{"compound": "gaseous Ta(NtBu)Br3", "system": "name: tribromo(tert-butylimido)tantalum", "method": "ωB97M-V//ωB97X-D3(BJ)", "remark": "not checked against measurements", "VIE [eV]": 9.46, "adiabatic ionization potential [eV]": 9.01, "EA_vert [eV]": 1.14, "adiabatic electron affinity Eea [eV]": 1.49, "E(neutral) − E(anion) at the anion's equilibrium geometry [eV]": 1.96}
{"compound": "clean ruthenium (0001) surface", "system": "HfCl4 adsorbed on a full inhibitor layer of butylamine (bound by BuNH2 → C4H10N* + ½ H2; 2.5 per nm²), less one molecule per cell,, lateral cell area 1.57 nm², under 10 Pa of gas", "method": "transition-state theory on optB88-vdW//r²SCAN+rVV10", "remark": "not checked against measurements; with estimated vibrations", "log10 of the equilibrium fractional coverage of the molecular (non-dissociated) precursor state at 250 °C, ignoring its reactions": 0.0}
{"compound": "underdense amorphous InGaZnO4 of density 5.53 g/cm³", "system": "Zn atom (with a share of the trapped electrons; neighbours O at 1.95 Å; H at 1.67 Å; nearest metal In at 2.56 Å; 1.22 Å from the defect) at an O vacancy holding one H (charge -1; as H on metal; the missing O was bonded to 1 In and 2 Zn; nearest metals Zn at 1.2 Å, In at 1.9 Å, Zn at 2.1 Å, Ga at 3.1 Å and Zn at 3.7 Å)", "method": "DFT (r2SCAN)", "remark": "a learned potential made the glass; metals trap two of the electrons, and in HSE06 such forms are almost never as stable as charge +1; includes a lasting rearrangement of the glass", "change in atomic-sphere s occupancy Δns (same atom, with the defect minus without)": 0.09}
{"compound": "hydroxylated monoclinic HfO2(-111) slab carrying 2.3 bridging and 2.3 terminal OH groups per square nanometer", "system": "band of the bend of OH bonded to two Hf (the 4th highest in wavenumber of 4 such; one mode per cell) at the reacting site after the step O-H* + WF6 → O-WF5* + HF, A_cell = 1.3 nm²", "method": "rev-vdW-DF2", "remark": "such values missed their lab check in r2SCAN+rVV10; the product may have lower forms", "harmonic vibrational frequency [cm-1]": 612}